compound; space group; method; remark; result
ordered AlSb₀.₅As₀.₅; Pmn2₁, orthorhombic; HSEsol; -; formation energy from the elements -0.4 eV atom⁻¹
scandium antimonide (Sc₂Sb); P4/nmm, tetragonal; DFT (r2SCAN); -; "G-modulus 47 GPa; elastic modulus 117 GPa"
magnesium nickel tantalum oxide (Mg₅Ni₃Ta₄O₁₈); P3, trigonal; r²SCAN+U; -; "G-modulus 82 GPa; elastic modulus 213 GPa"
K2Pt3Sb3; P63/mcm; r²SCAN+rVV10; the magnetic order is undecided; "largest atomic magnetic moment 0.24 μB; net magnetization 0.09 T; absolute value of the spin polarization at EF 52 %; energy of the lowest non-ferromagnetic order relative to the ferromagnetic state 0.0 meV per magnetic atom"